{"formula": "Ca3In4Ge2", "sg": "P-62m", "xc": "r²SCAN", "unscreened plasma frequency [eV]": 3.73, "√⟨v_F²⟩ [×10⁵ m/s]": 6.04, "ρλ [×10⁻¹⁶ Ω m²]": 23.2, "lowest plasma frequency ωp [eV]": 3.63, "maximum Drude plasma frequency [eV]": 3.78, "ρλ product along the best axis [×10⁻¹⁶ Ω m²]": 22.9}
{"formula": "tetragonal Cs₂FeO₄Tl", "sg": "I4̄", "xc": "r2SCAN+U shifted to the HSE06 gap", "real part of the refractive index at 589 nm with the electric field perpendicular to c": 2.13, "n (E ∥ c, λ = 589 nm)": 2.06}